[r2SCAN+rVV10] lone indium adatom on suspended monolayer 1H-MoTe2 with one oxygen dopant replacing an Te atom of the upper face, adsorbed from above, 63-atom sheet supercell: highest occupied level relative to vacuum on the atom side = -4.21 eV, LUMO energy relative to the vacuum level on the atom's side = -3.82 eV
[transition-state theory on HSE06-D3(BJ)//r2SCAN+rVV10] non-crystalline Al2O3 with 7.2 surface OH groups per square nanometer, reaction ZnEt2 → ZnEt* + Et* (ZnEt2 = diethylzinc), in-plane cell area 1.11 nm², pressure of the gas 10 Pa (remark: r2SCAN+rVV10 missed its lab check on sticking probabilities; a higher saddle may lie on the way; a lower path may exist; one patch of a glass that a learned potential made; other bonds change too; the product can fall back, so it assumes a further step that takes 1 s; the product is barely a minimum; the slab has a lower form; with estimated vibrations): log₁₀ of the net reaction rate per surface site (s⁻¹) at 150 °C, side reactions ignored = -14.8, log₁₀ of the net reaction rate per surface site (s⁻¹) at 250 °C, side reactions ignored = -14.6, log₁₀ of the net reaction rate per surface site (s⁻¹) at 350 °C, side reactions ignored = -14.6, log₁₀ of the net reaction rate per surface site (s⁻¹) at 450 °C, side reactions ignored = -14.5
[r²SCAN] one added water molecule (whole or as two hydroxyls) in amorphous In-Ga-Zn oxide (In:Ga:Zn = 1:2:1) (remark: a learned potential made the glass; not checked against measurements, and a related check on crystals missed): standard deviation over sites beside voids of the energy as two hydroxyls less that as the whole molecule = 0.24 eV
[r2SCAN+rVV10] clean Ru(0001) surface, surface Ru atom (bonded to 9 Ru, and to Si of the adsorbate; level with the adsorbate-free surface's top heavy atom) beside the adsorbed product of the step SiMe3(NMe2) → SiMe3* + NMe2*, coverage = 0.99/nm2 (remark: the product may have lower forms): min. Ru-Ru bond distance = 2.60 Å, longest Ru–Ru bond length = 2.71 Å, bond length between surface Ru and adsorbate Si = 2.44 Å
[RPBE + defect scattering theory] Mo3Al intermetallic (space group Pm-3n), Mg replacing Mo (Mg_Mo) (remark: not checked against measurements): Δρ_0/c in the dilute limit = 41.7 μΩ cm per at.%
[r²SCAN] low-density amorphous InGaZnO4 (4.75 g/cm³), In atom (bonded to 5 O; to 6 O without the defect; 2.14 Å from the defect) at an O vacancy (charge 0; the missing O was bonded to 1 In, 2 Ga and 1 Zn; nearest metals Ga at 1.6 Å, In at 2.1 Å, Ga at 2.2 Å, Zn at 2.5 Å and Ga at 2.9 Å) (remark: not checked against measurements; a learned potential made the glass; with the core hole its sign may differ): initial-state In 1s core-level binding energy shift relative to the In average in the defect-free film = 0.09 eV, In 1s binding energy shift in the initial-state approximation, relative to the same atom without the defect = 0.36 eV
[rev-vdW-DF2//r2SCAN+rVV10] Si(110), with one H on each top Si atom, after replacing 4.8 H per nm² by F, removal of one surface atom as SiF2(g), 1.25 nm² cell (remark: not checked against measurements; an upper bound): lowest removal energy found among the sites, with any ligands supplied by the surface = 3.98 eV
[HSE06] rhombohedral aluminum fluoride, Cr replacing Al (Cr_Al): closest chromium–fluorine distance, charge state +1 = 1.80 Å, displacement of Cr from the lattice site in charge state +1 = 0.00 Å, closest chromium–fluorine distance, charge state 0 = 1.88 Å, displacement of Cr from the lattice site in charge state 0 = 0.00 Å, closest chromium–fluorine distance, charge state -1 = 1.97 Å, displacement of Cr from the lattice site in charge state -1 = 0.00 Å